According to TASK, carbon disulfide (CS2) [#64] has a hole effective mass (harmonic mean over directions) of 2.034 m₀.